DFT results

1. hexagonal La$_{2}$O$_{3}$, C-for-O substitution, total spin moment of 1 μB in the +5 charge state and 0 μB in the +4 charge state, with a metastable structure in the +4 charge state: HSE06 hybrid DFT (remark: one charge is never the lowest (negative U); an unsure charge correction) (5+/4+) transition level above the valence band 2.48 eV, (5+/4+) transition level below the conduction band 2.76 eV
2. HfO2 (Pca21), Si on Hf's site next to Ti on Hf's site, in its lowest form at each charge: r2SCAN meta-GGA (remark: the spin is unsure; its two charges lie on unlike sites or axes; not checked against measurements) (-/2-) double acceptor level above the valence band 4.27 eV, linear pressure coefficient of ε(-1/-2) − E$_{VBM}$ 50 meV/GPa, ∂(E$_{CBM}$ − ε(-1/-2))/∂P -39 meV/GPa
3. cubic Y2O3 (Ia-3), Zn on Y's site, on the Y site with 6 O neighbours at a mean 2.28 Å, net spin 3 μB at charge +2 and 2 μB at charge +1, in a metastable form at charge +1: DD-r²SCAN (remark: the same atoms are lower as another defect; the spin is unsure; the host itself traps this carrier about as well) (2+/+) double donor level above the valence band 1.24 eV, (2+/+) double donor level below the conduction band 5.57 eV
4. interstitially incorporated Ni in amorphous Si$_{4}$O$_{5}$N$_{2}$, lowest-energy site per supercell, averaged over supercells: DD-PBE0 on r²SCAN geometries (remark: not checked against measurements; a learned potential made the glass) (2+/+) double donor level above the valence band 2.51 eV, (+/-) transition level above the valence band 4.18 eV
5. Sn on B's site beside O on N's site in free-standing monolayer h-BN: r²SCAN+rVV10 (remark: such values missed their lab check) (+/0) donor level above the valence band -0.50 eV, charge-state transition energy E(+1/0) on the absolute vacuum scale -6.54 eV, (0/-) acceptor level above the valence band 4.56 eV, charge-state transition energy E(0/-1) on the absolute vacuum scale -1.48 eV
6. zinc-blende GaAs (F-43m), Si on Ga's site next to a vacancy of Ga, in its lowest form at each charge: HSE06 hybrid DFT (-/2-) double acceptor level above the valence band 0.52 eV, linear pressure coefficient of ε(-1/-2) − E$_{VBM}$ -8 meV/GPa, ∂(E$_{CBM}$ − ε(-1/-2))/∂P 125 meV/GPa
7. Si, substitutional Pt impurity complexed with a substitutional Al impurity, net magnetization 1 μB (q = 0), 0 μB (q = -1): HSE06 hybrid DFT (remark: the spin is unsure) (0/-) acceptor level above the valence band 0.63 eV, (0/-) acceptor level below the conduction band 0.51 eV
8. monoclinic As$_{2}$Te$_{3}$, Ni-for-As substitution, Wyckoff letter i, multiplicity 4, bonded to 6 Te, mean bond length 2.88 Å: HSE06 hybrid DFT (remark: spin-orbit coupling matters here, and is left out; less sure for a partly filled d or f shell; a charge may not be stable; this method missed its lab check) (+/0) donor level above the valence band 0.03 eV, (+/0) donor level below the conduction band 0.70 eV, (0/-) acceptor level above the valence band 0.12 eV, (0/-) acceptor level below the conduction band 0.61 eV